Computed values

HfTiWSi6 [P2] was studied in optB88-vdW (remark: doubtful: it includes the strain energy of another functional's geometry), where its formation enthalpy equals -0.33 eV atom⁻¹.
ScPt2Cu [I4/mmm] was studied in PBEsol (remark: without LO-TO splitting), where its ω_max(Γ) equals 250 cm-1.
Within GFN1-xTB (tight binding), SnPb4SeTe4 [C2/m] (-1% uniaxial strain along [001]) is found to have a strain energy per atom of 0.422 meV per atom and a uniaxial stress (tension positive) of -0.435 GPa.
Cd7MgSSe7 [P3m1] was studied in M05-2X, where its computed electronic band gap equals 4.03 eV.